First-principles data

orthorhombic PtSi, Fe(Pt), 1 of 16 replaced by PBEsol -> substitution energy 0.08 eV
B2 RuAl, Re(Ru), 1 of 16 replaced by OFR2 (remark: doubtful: it includes the strain energy of another functional's geometry) -> substitution energy 1.24 eV
Cu2Al3 [P-3m1, no. 164], Ge(Al) (6-fold site), 1 of 18 replaced by HSE06 -> substitution energy 1.04 eV
Ge2N2O [Cm, no. 8], As(Ge), 1 of 12 replaced by r2SCAN+D3(BJ)-ATM (remark: doubtful: it includes the strain energy of another functional's geometry) -> substitution energy 3.14 eV
C15 Laves phase TaV2, Sc(Ta), 1 of 8 replaced by optB88-vdW (remark: doubtful: it includes the strain energy of another functional's geometry) -> substitution energy 1.29 eV
Li2TiTeO6 [R3, no. 146], Zn(Li) (3-fold site), 1 of 8 replaced by r2SCAN -> substitution energy 2.19 eV
chalcopyrite ZnGeAs2 [I-42d], Fe substituting for Ge, 1 in 8 by TM (remark: doubtful: it includes the strain energy of another functional's geometry) -> substitution energy 1.61 eV
ZrI2, Cl substituting for I (site 1 of 2) in a sheet, 1 in 24 by r2SCAN -> substitution energy -0.95 eV
Sc5Fe2Cu [Fmmm, no. 69], Ag(Cu), 1 of 4 replaced by r2SCAN -> substitution energy -0.15 eV
LaIrPtGa2 [Cmme, no. 67], Ge(Ga) (5-fold site), 1 of 12 replaced by r2SCAN -> substitution energy -0.15 eV
ordered VPtS1.5Se2.5 [P1, no. 1], Cr(V) (next to 3 S and 3 Se), 1 of 4 replaced by r2SCAN+rVV10 -> substitution energy 0.52 eV
Pt2Si [P31m, no. 157], Sc(Pt) (4-fold site), 1 of 18 replaced by HSE06 (remark: doubtful: it includes the strain energy of another functional's geometry) -> substitution energy 0.46 eV
CeNi9Si2 [I41/amd, no. 141], Pt(Ni) (12-fold site), 1 of 18 replaced by SevenNet-l3i5 (machine-learned potential) -> substitution energy -0.51 eV
RuAl2 [Fddd, no. 70], Zr(Al), 1 of 16 replaced by optB88-vdW (remark: doubtful: it includes the strain energy of another functional's geometry) -> substitution energy 1.65 eV
YRhZn4 [F-43m, no. 216], La(Y), 1 of 4 replaced by PBEsol -> substitution energy 0.87 eV
BiIO4 [Pca21, no. 29], H(O) (site 2 of 4), 1 of 16 replaced by HSE06+D3(BJ) (remark: doubtful: it includes the strain energy of another functional's geometry) -> substitution energy 3.43 eV
minium (Pb3O4), Cr(Pb) (6-fold site), 1 of 12 replaced by HSE06 -> substitution energy -2.78 eV
NaZnSO4F [C2/c, no. 15], Cl(O) (site 2 of 2), 1 of 16 replaced by MS-PBEl (remark: doubtful: it includes the strain energy of another functional's geometry) -> substitution energy 2.80 eV
LiCu2Si [Fm-3m, no. 225], Fe(Cu), 1 of 16 replaced by MACE-MPA-0 (machine-learned potential) -> substitution energy 0.23 eV
Pt2Ni2Cu2Al9 [P-3m1, no. 164], Sn(Al) (next to 6 Ni), 1 of 27 replaced by optB88-vdW (remark: doubtful: it includes the strain energy of another functional's geometry) -> substitution energy 1.62 eV
Zr2AuAg [I4/mmm, no. 139], Cd(Ag), 1 of 8 replaced by r2SCAN+SOC (remark: doubtful: it includes the strain energy of another functional's geometry) -> substitution energy -0.17 eV
Sr3Ag9In2 [C2/m], La substituting for Sr (18-fold site), 1 in 6 by PET-OMAD-S (machine-learned potential) -> substitution energy 0.11 eV
Mg5Zn3O8 [I4/mmm], Al substituting for Mg (site 2 of 2), 1 in 10 by HSE06 -> substitution energy 1.78 eV
WTi2VC4 [P-1], Mo substituting for W, 1 in 4 by HSE06 (remark: doubtful: it includes the strain energy of another functional's geometry) -> substitution energy -0.01 eV